Y5Pd4Ga (space group P4/mmm) by r2SCAN -> formation energy from the elements -0.87 eV per atom
NbWGe2Si2 (space group P4mm), neutral V_{Nb}, supercell size: 24 atoms, reference: pure elements by r2SCAN -> defect formation enthalpy ΔHf 4.25 eV